First-principles data

Compound & Space group & Method & Ni 3d orbital occupancy per atom & Nickel 3d band centre (filled states only, Fermi level at zero) [eV] & In 5s orbital occupancy per atom & Indium 5s band centre (filled states only, Fermi level at zero) [eV] & In 5p orbital occupancy per atom & Indium 5p band centre (filled states only, Fermi level at zero) [eV] \\
\hline
NiInGa & F$\bar{4}$3m, cubic & r²SCAN & 8.9 & -1.89 & 1.1 & -5.87 & 2.0 & -3.70 \\